According to r2SCAN+rVV10, one triplet O2 molecule in amorphous Si4O5N2 (at one cell's bottleneck, in a ring of 7 Si, 2 N and 5 O atoms, centred 2.02 Å from the nearest atom of the undisturbed glass, closest contact O to N 2.32 Å) (remark: not checked against measurements; a learned potential made the glass; the search can miss sites where the gas takes an electron or reacts) has a permeation barrier (highest point on the lowest-barrier path through the glass, relative to the free gas) of 2.03 eV, an E_TS − E_min for diffusion (TS: highest point of the easiest path through the glass, min: lowest-energy site) of 2.29 eV and a ΔZPE (permeation barrier) of 0.06 eV.

At the r2SCAN on r2SCAN+rVV10 geometries level, one H2 molecule in amorphous SiO₂ with one OH group per six Si atoms (Si₃₆O₇₅H₆ model) (at one cell's limiting aperture, a ring window of 11 Si and 11 O atoms, centered 2.32 Å from the closest atom of the undeformed glass, nearest contact H–O 2.25 Å) (remark: not checked against measurements; the glass is a bond-switching model) shows a permeation barrier (highest point on the lowest-barrier path through the glass, relative to the free gas) of 0.32 eV and an E_TS − E_min for diffusion (TS: highest point of the easiest path through the glass, min: lowest-energy site) of 0.36 eV.

At the PBE0-D3(BJ) on r2SCAN+rVV10 geometries level, one H2 molecule in Si₂₇C₁₈O₄₅H₅₄ supercell representing low-k OSG (SiCOH) with 2 terminal methyls per 3 Si (diffusion bottleneck in a single cell, its center 2.01 Å from the closest atom of the guest-free glass, closest contact d(H···H) = 2.38 Å) (remark: not checked against measurements; the glass is a bond-switching model; the top is approximate, as no saddle converged) shows a permeation barrier (highest point on the lowest-barrier path through the glass, relative to the free gas) of -0.02 eV and an E_TS − E_min for diffusion (TS: highest point of the easiest path through the glass, min: lowest-energy site) of 0.09 eV.

According to r2SCAN on r2SCAN+rVV10 geometries, one NH3 molecule in normal-density amorphous SiO₂ generated by bond switching (at one cell's limiting aperture, a ring window of 9 Si and 9 O atoms, centered 2.46 Å from the closest atom of the undeformed glass, nearest contact H–O 2.33 Å) (remark: not checked against measurements; the glass is a bond-switching model) has a permeation barrier (highest point on the lowest-barrier path through the glass, relative to the free gas) of 0.28 eV and an E_TS − E_min for diffusion (TS: highest point of the easiest path through the glass, min: lowest-energy site) of 0.72 eV.

According to r2SCAN+rVV10, one Xe atom in phosphosilicate glass (P/Si molar ratio 0.125, simulated as Si₃₂P₄O₇₄) (at one cell's limiting aperture, a ring window of 11 Si, 1 P and 12 O atoms, centered 2.09 Å from the closest atom of the undeformed glass, nearest contact Xe–O 2.76 Å) (remark: not checked against measurements; the glass is a bond-switching model) has a permeation barrier (highest point on the lowest-barrier path through the glass, relative to the free gas) of 2.00 eV, an E_TS − E_min for diffusion (TS: highest point of the easiest path through the glass, min: lowest-energy site) of 2.34 eV and a ΔZPE (permeation barrier) of 0.01 eV.

According to PBE0-D3(BJ) on r2SCAN+rVV10 geometries, one CO molecule in organosilicate glass (SiCOH) with CH2 as a quarter of its bridges (modelled as Si32C16O48H32) (at one cell's bottleneck, in a ring of 7 Si and 7 O atoms, centred 2.46 Å from the nearest atom of the undisturbed glass, closest contact C to O 2.69 Å) (remark: not checked against measurements; the glass is a bond-switching model) has a permeation barrier (highest point on the lowest-barrier path through the glass, relative to the free gas) of 0.39 eV and an E_TS − E_min for diffusion (TS: highest point of the easiest path through the glass, min: lowest-energy site) of 0.68 eV.

At the r2SCAN on r2SCAN+rVV10 geometries level, one He atom in sp²-hybridized amorphous BN (at one cell's limiting aperture, a ring window of 6 B and 6 N atoms, centered 1.81 Å from the closest atom of the undeformed glass, nearest contact He–N 2.02 Å) (remark: not checked against measurements; the glass is a bond-switching model) shows a permeation barrier (highest point on the lowest-barrier path through the glass, relative to the free gas) of 1.66 eV and an E_TS − E_min for diffusion (TS: highest point of the easiest path through the glass, min: lowest-energy site) of 1.66 eV.

At the r2SCAN on r2SCAN+rVV10 geometries level, one Ar atom in amorphous hydrogenated carbon (a-C:H) containing 36 at.% hydrogen (C₉₆H₅₄ model) (passing through the 21-membered carbon ring at one cell's bottleneck, centered 1.32 Å from the nearest atom of the glass before gas insertion, closest approach Ar to H 2.17 Å) (remark: not checked against measurements; the glass is a bond-switching model) shows a permeation barrier (highest point on the lowest-barrier path through the glass, relative to the free gas) of 1.97 eV and an E_TS − E_min for diffusion (TS: highest point of the easiest path through the glass, min: lowest-energy site) of 2.06 eV.

At the r2SCAN on r2SCAN+rVV10 geometries level, one N2 molecule in Si₄₀C₄₄H₆₀ model of a-SiC:H at 42 at% H (remark: not checked against measurements; the glass is a bond-switching model; in some cells the top is approximate, as no saddle converged) shows a median percolation barrier for permeation through 5 glass cells, each measured from the free gas of 2.23 eV and a migration barrier from the lowest-energy site to the highest saddle point on the most favorable path through the glass, median across 5 simulation cells of 1.86 eV.

According to PBE0-D3(BJ) on r2SCAN+rVV10 geometries, one Kr atom in hydrogenated amorphous silicon carbonitride (SiCN:H) with 21% H (modelled as Si46N32C26H28) (at one cell's bottleneck, in a ring of 8 Si, 4 C and 4 N atoms, centred 1.57 Å from the nearest atom of the undisturbed glass, closest contact Kr to H 2.20 Å) (remark: not checked against measurements; the glass is a bond-switching model) has a permeation barrier (highest point on the lowest-barrier path through the glass, relative to the free gas) of 2.39 eV and an E_TS − E_min for diffusion (TS: highest point of the easiest path through the glass, min: lowest-energy site) of 2.74 eV.

According to r2SCAN+rVV10, one H2O molecule in non-crystalline SiOₓ of composition x = 1.5 (Si₄₄O₆₆ cell) (at one cell's limiting aperture, a ring window of 10 Si and 9 O atoms, centered 2.52 Å from the closest atom of the undeformed glass, nearest contact H–O 1.76 Å) (remark: not checked against measurements; the glass is a bond-switching model) has a permeation barrier (highest point on the lowest-barrier path through the glass, relative to the free gas) of -0.21 eV, an E_TS − E_min for diffusion (TS: highest point of the easiest path through the glass, min: lowest-energy site) of 0.44 eV and a ΔZPE (permeation barrier) of 0.09 eV.

According to r2SCAN on r2SCAN+rVV10 geometries, one HF molecule in organosilicate glass (SiCOH) with one methyl group to three Si (modelled as Si30C10O55H30) (at one cell's bottleneck, centred 2.55 Å from the nearest atom of the undisturbed glass, closest contact H to O 2.01 Å) (remark: not checked against measurements; the glass is a bond-switching model; a lower path may be missing) has a permeation barrier (highest point on the lowest-barrier path through the glass, relative to the free gas) of -0.11 eV and an E_TS − E_min for diffusion (TS: highest point of the easiest path through the glass, min: lowest-energy site) of 0.36 eV.

According to r2SCAN on r2SCAN+rVV10 geometries, one H2 molecule in amorphous SiOCN network in which 11% of the atoms are hydrogen (simulation cell Si₄₀O₄₀N₁₈C₁₀H₁₄) (at one cell's bottleneck, in a ring of 8 Si, 1 C, 2 N and 5 O atoms, centred 2.15 Å from the nearest atom of the undisturbed glass, closest contact H to H 2.09 Å) (remark: not checked against measurements; the glass is a bond-switching model; the top is approximate, as no saddle converged) has a permeation barrier (highest point on the lowest-barrier path through the glass, relative to the free gas) of 0.15 eV and an E_TS − E_min for diffusion (TS: highest point of the easiest path through the glass, min: lowest-energy site) of 0.19 eV.

At the r2SCAN+rVV10 level, one H2 molecule in SiN:H (amorphous, H content 20 at.%, model Si₄₄N₆₂H₂₆) (at the critical doorway of a single cell, a ring made of 6 Si and 6 N, centred 1.23 Å from the nearest atom in the unperturbed glass structure, closest approach (H–H) of 1.65 Å) (remark: not checked against measurements; the glass is a bond-switching model) shows a permeation barrier (highest point on the lowest-barrier path through the glass, relative to the free gas) of 1.55 eV, an E_TS − E_min for diffusion (TS: highest point of the easiest path through the glass, min: lowest-energy site) of 1.71 eV and a ΔZPE (permeation barrier) of 0.17 eV.

According to rev-vdW-DF2 on r2SCAN+rVV10 geometries, one triplet O2 molecule in organosilica glass (SiCOH) with equimolar CH3 and Si (model composition Si₂₂C₂₂O₃₃H₆₆) (bottleneck geometry for a single cell: centre to nearest atom of the empty glass 1.5 Å, shortest guest–glass separation O···H 2.47 Å) (remark: not checked against measurements; the glass is a bond-switching model; the search can miss sites where the gas takes an electron or reacts; the gas only turns or shifts at the saddle; the top is approximate, as no saddle converged) has a permeation barrier (highest point on the lowest-barrier path through the glass, relative to the free gas) of 0.17 eV and an E_TS − E_min for diffusion (TS: highest point of the easiest path through the glass, min: lowest-energy site) of 0.38 eV.

At the r2SCAN+rVV10 level, one CH4 molecule in a-SiCN:H with 39 at.% H (modeled as Si₃₆N₂₂C₂₈H₅₄) (diffusion bottleneck in a single cell, its center 1.97 Å from the closest atom of the guest-free glass, closest contact d(H···H) = 1.70 Å) (remark: not checked against measurements; the glass is a bond-switching model) shows a permeation barrier (highest point on the lowest-barrier path through the glass, relative to the free gas) of 0.69 eV, an E_TS − E_min for diffusion (TS: highest point of the easiest path through the glass, min: lowest-energy site) of 0.89 eV and a ΔZPE (permeation barrier) of 0.12 eV.

At the r2SCAN on r2SCAN+rVV10 geometries level, one He atom in amorphous phase of Zr₂Al₂O₇ (at one cell's limiting aperture, a ring window of 1 Al, 3 Zr and 4 O atoms, centered 1.63 Å from the closest atom of the undeformed glass, nearest contact He–O 1.90 Å) (remark: not checked against measurements; a learned potential made the glass) shows a permeation barrier (highest point on the lowest-barrier path through the glass, relative to the free gas) of 2.01 eV and an E_TS − E_min for diffusion (TS: highest point of the easiest path through the glass, min: lowest-energy site) of 1.45 eV.

At the r2SCAN+rVV10 level, one He atom in amorphous HfO2 (at one cell's bottleneck, in a ring of 4 Hf and 4 O atoms, centred 1.2 Å from the nearest atom of the undisturbed glass, closest contact He to Hf 2.06 Å) (remark: not checked against measurements; a learned potential made the glass; bonds of the glass change) shows a permeation barrier (highest point on the lowest-barrier path through the glass, relative to the free gas) of 1.97 eV, an E_TS − E_min for diffusion (TS: highest point of the easiest path through the glass, min: lowest-energy site) of 1.78 eV and a ΔZPE (permeation barrier) of 0.08 eV.

According to r2SCAN on r2SCAN+rVV10 geometries, one CH4 molecule in amorphous SiBCN network in which 8% of the atoms are hydrogen (simulation cell Si₂₈B₂₄N₅₄C₈H₁₀) (at one cell's bottleneck, in a ring of 3 Si, 4 B, 1 C and 6 N atoms, centred 1.37 Å from the nearest atom of the undisturbed glass, closest contact H to H 1.90 Å) (remark: not checked against measurements; the glass is a bond-switching model; for the intact gas, which may also react with the glass) has a permeation barrier (highest point on the lowest-barrier path through the glass, relative to the free gas) of 3.10 eV and an E_TS − E_min for diffusion (TS: highest point of the easiest path through the glass, min: lowest-energy site) of 3.26 eV.

At the rev-vdW-DF2 on r2SCAN+rVV10 geometries level, one H2O molecule in amorphous Si2N2O (at one cell's bottleneck, in a ring of 7 Si, 5 N and 2 O atoms, centred 1.79 Å from the nearest atom of the undisturbed glass, closest contact H to O 1.42 Å) (remark: not checked against measurements; a learned potential made the glass; for the intact gas, which may also react with the glass) shows a permeation barrier (highest point on the lowest-barrier path through the glass, relative to the free gas) of 2.70 eV and an E_TS − E_min for diffusion (TS: highest point of the easiest path through the glass, min: lowest-energy site) of 3.30 eV.

According to r2SCAN+rVV10, one CO2 molecule in amorphous silicon oxycarbide with 9% C and no H (modelled as Si42C10O64) (remark: not checked against measurements; the glass is a bond-switching model; for the intact gas, which may also react with the glass; in some cells one of the path's saddles is unconfirmed, so the barrier may be too low) has a median percolation barrier for permeation through 5 glass cells, each measured from the free gas of 0.35 eV, an activation energy for permeation with ZPE correction (peak of the most favourable route through the glass, measured from the free gas, median across 5 cells) of 0.39 eV, a migration barrier from the lowest-energy site to the highest saddle point on the most favorable path through the glass, median across 5 simulation cells of 0.87 eV and a ZPVE-corrected diffusion energy barrier (top of the easiest percolation path through the glass, lowest-energy site taken as zero, median over 5 cells) of 0.89 eV.

At the PBE0-D3(BJ) on r2SCAN+rVV10 geometries level, one H2O molecule in fluorosilicate glass (SiOF) with 7% F (modelled as Si36F8O68) (at one cell's bottleneck, in a ring of 10 Si and 10 O atoms, centred 2.37 Å from the nearest atom of the undisturbed glass, closest contact H to F 1.80 Å) (remark: not checked against measurements; the glass is a bond-switching model) shows a permeation barrier (highest point on the lowest-barrier path through the glass, relative to the free gas) of -0.13 eV and an E_TS − E_min for diffusion (TS: highest point of the easiest path through the glass, min: lowest-energy site) of 0.29 eV.

According to r2SCAN on r2SCAN+rVV10 geometries, one H2 molecule in B/P co-doped amorphous silica (3 B and 2 P per 14 Si, Si₂₈B₆P₄O₇₅ supercell) (at the bottleneck of one simulation cell, in a ring of 5 Si, 1 B, 1 P and 7 O atoms, centered 2.27 Å from the nearest atom of the unperturbed glass, shortest contact H–O 2.39 Å) (remark: not checked against measurements; the glass is a bond-switching model; one of the path's saddles is unconfirmed, so the barrier may be too low) has a permeation barrier (highest point on the lowest-barrier path through the glass, relative to the free gas) of 0.27 eV and an E_TS − E_min for diffusion (TS: highest point of the easiest path through the glass, min: lowest-energy site) of 0.32 eV.